## F-43m ZnS(110) on Fm-3m CaF2(110)
r2SCAN+rVV10 results
W_sep: 0.802 J m⁻²
smallest cross-interface atomic separation: 2.08 Å
interface dipole potential: 1.96 eV